Calculated properties

| compound | space group | functional | interband imaginary permittivity ε″ at 0.5 eV | interband imaginary permittivity ε″ at 0.75 eV | interband imaginary permittivity ε″ at 1 eV | interband imaginary permittivity ε″ at 1.25 eV | interband imaginary permittivity ε″ at 1.5 eV | interband imaginary permittivity ε″ at 2 eV |
|---|---|---|---|---|---|---|---|---|
| AgSc6S4 | Cmcm | DFT-r2SCAN | 63 | 35 | 28 | 27 | 17 | 10 |